Calculated properties

EuIr2Ge2 (No. 139) / r2SCAN+U / mean atomic spin moment of europium including its induced spin density: 7.06 μ_B
FeV2S4 (No. 12) / r2SCAN / m(Fe): 3.34 μ_B / m(V): -1.63 μ_B
Ba2NiAs2 (No. 12) / r2SCAN+rVV10 / stiffness matrix element C46: 4.3 GPa
CaSnTeO6 (No. 149) / r2SCAN / energy separation between the two highest valence bands: 0.12 eV